Calculated properties

Bi3O2S2Cl (I4mm, #107) | r2SCAN+D4 | average volume per atom 20.9 Å^3/atom
YCo2Si2 (I4/mmm, #139) | r2SCAN+rVV10 | formation energy -0.78 eV/atom
K2GeTeO6 (R3), temperature: 300 | Boltzmann equation in PET-MAD, on a structure that the potential relaxed and DFT didn't | average κL at 300 K (MLIP, BTE) 5.32 W/m·K | largest principal value of the lattice thermal conductivity tensor at 300 K (machine learning interatomic potential, phonon BTE) 6.66 W/m·K | lowest directional lattice thermal conductivity at 300 K from the Boltzmann transport equation with a machine-learning interatomic potential 2.65 W/m·K | κL anisotropy (max/min) at 300 K from the phonon BTE with an ML potential 2.51 | isotropic average of κl at 300 K in the absence of isotopic disorder (MLFF-based Boltzmann transport calculation) 5.38 W/m·K | avg. phonon linewidth/frequency (300 K, BTE, ML potential) 1.9 %
Li3TlCl6 (C2, #5) | r2SCAN+rVV10 | magnetic moment per atom 0.00 Bohr magnetons per atom
KTl3F4 (P4mm, #99) | vdW-DF-cx | magnetic moment per atom 0.00 Bohr magnetons per atom
Sc3ZrN4 (Pm-3m) | DFT-r2SCAN | r2SCAN resistivity of a square wire of width 8 nm at 300 K 25.7 μΩ·cm
NaBaOsH7 (C2221, #20) | DFT-r2SCAN (remark: without LO-TO splitting) | top zone-centre optical mode 2103 cm⁻¹
Ni4Pt2GaTe2 (I4mm) | PBEsol, harmonic | lowest non-acoustic phonon frequency at Γ using the PBEsol functional (negative values denote imaginary modes) 64 cm⁻¹ | PBEsol maximum zone-center phonon frequency without the nonanalytic term 252 cm⁻¹ | lowest cell-doubling zone-boundary phonon frequency from PBEsol (imaginary frequencies given as negative) -36 cm⁻¹ | GGA-PBEsol frequency of the leading phonon instability (negative, 0 if absent) -36 cm⁻¹ | PBEsol highest phonon frequency ω_max 261 cm⁻¹
TaNbN2Cl2 (Pmmn, #59) | r2SCAN+rVV10 | average volume per atom 17.4 Å^3/atom
K2HgSiS4 (I-4) | DFT-PBE | formation energy -0.86 eV/atom
LiZr3P4 (Cmmm, #65) | DFT-PBEsol | average volume per atom 17.9 Å^3/atom
Pt4Cd2Si (P4/mmm, #123) | DFT-r2SCAN | calculated Eg 0.00 eV